Simulation summary

BaN$_{2}$Nb (P4/nmm) | r2SCAN | net spin moment 0.10 μB/atom